Within r2SCAN, ordered ZnSe₀.₂₅S₀.₅Te₀.₂₅ (I4̄) (+2% biaxial strain in the (100) plane) is found to have a lattice constant c of 11.47 Å, a density ρ of 4.857 g cm⁻³, a mean NN distance of 2.409 Å, a shortest S–X distance (X in the first shell) of 2.361 Å, a distance from S to its farthest first-shell neighbor of 2.380 Å and an out-of-plane strain normal to (100) of -2.349 %.

Ni2AuCd (P4/mmm) (-0.5% uniaxial strain along [100]) was studied in r2SCAN, where its lattice constant c equals 3.462 Å, its density ρ equals 12.47 g cm⁻³, its mean NN distance equals 2.662 Å, its shortest Ni–X distance (X in the first shell) equals 2.662 Å, its distance from Ni to its farthest first-shell neighbor equals 2.865 Å and its average strain perpendicular to the loading direction equals 0.225 %.

Within r2SCAN, tetragonal lead titanium oxide (P4mm) (-1.2% uniaxial strain along [100]) (remark: doubtful: two programs disagree under PBEsol) is found to have a lattice constant c of 4.463 Å. Experimentally, unstrained PbTiO3 (tetragonal perovskite, P4mm) has a = 3.899, c = 4.153 Å (298 K).

LiSb₃O₄F₂ (Amm2) was studied in r2SCAN (remark: doubtful: two programs disagree under PBEsol), where its lattice constant c equals 11.78 Å.

Within r2SCAN, ordered Cd₀.₆Hg₀.₄Se₀.₂Te₀.₈ (R3m) (-1.6% biaxial strain in the (10-10) plane) is found to have a lattice constant c of 55.14 Å, a density ρ of 6.580 g cm⁻³, a mean NN distance of 2.775 Å, a shortest Cd–X distance (X in the first shell) of 2.722 Å, a distance from Cd to its farthest first-shell neighbor of 2.829 Å and an out-of-plane strain normal to (101̄0) of 1.648 %.

Ga4BAs5 (I-4m2) (-1% uniaxial strain along [100]) was studied in HSE06, where its lattice constant c equals 28.03 Å, its density ρ equals 5.312 g cm⁻³, its mean NN distance equals 2.360 Å, its shortest B–X distance (X in the first shell) equals 2.216 Å, its distance from B to its farthest first-shell neighbor equals 2.232 Å and its average strain perpendicular to the loading direction equals 0.203 %.

Within HSE06, Na3TeO3F3 (R3) (at 3 GPa) (remark: doubtful: two programs disagree under PBEsol) is found to have a lattice constant c of 14.15 Å, a shortest F–X distance (X in the first shell) of 2.011 Å and a distance from F to its farthest first-shell neighbor of 2.011 Å.

hexagonal trilithium phosphide (at 6 GPa) was studied in r2SCAN (remark: doubtful), where its lattice constant c equals 7.205 Å. Experiment gives Li3P (Na3As type, P63/mmc) at ambient pressure a = 4.273, c = 7.595 Å.